| Formula | Symmetry | Functional | Result |
|---|---|---|---|
| monoclinic Ga11Co4Mn9 | Cm | r2SCAN meta-GGA | magnetisation μ0M 0.003 T; spin polarization ratio at the Fermi level 0.0 % |
| tetragonal MgLa5S8 | I-4 | r2SCAN meta-GGA | dNN(Mg–S) 2.69 Å; dNN(La–S) 2.86 Å |
| K3Tl3MnO8 | R-3m | r2SCAN meta-GGA | net magnetization 0.00 μB/atom |
| orthorhombic CrGa2SbO8 | Cmmm | r2SCAN+U | single-crystal elastic constant C44 116 GPa; single-crystal elastic constant C55 125 GPa; single-crystal elastic constant C66 51.9 GPa |